[r2SCAN+rVV10] dimerized Si(100)-(2×1) slab with one Si–NH2 and one Si–H bond per dimer (all Si–NH2 on the same side of the row), loss peak (mostly the symmetric N-H stretch of NH2 bonded to Si) in the infrared difference spectrum (after less before, reacting groups only, field normal to the surface, 20 cm-1 line width) of the step N-H* + HfCl4 → N-HfCl3* + HCl, supercell cross-section 1.2 nm² (remark: not checked against measurements; this method's intensities are noisy on Si and Ge, and weak ones by twofold or more; the product may have lower forms): IR intensity loss per cell (equivalent single line of the same peak height) = 16 km/mol